First-principles data

crystal & symmetry & method & remark & relative total energy (P41212 phase taken as zero) [meV per atom] \\
\hline
TeSe$_2$ & Pa-3, No. 205 & PET-OMat-S (machine-learned potential) & doubtful: it includes the strain energy of another functional's geometry & 85.92 \\
SiO$_2$ & I4$_1$/amd, No. 141 & non-SCC DFTB (tight binding) & - & 311.1 \\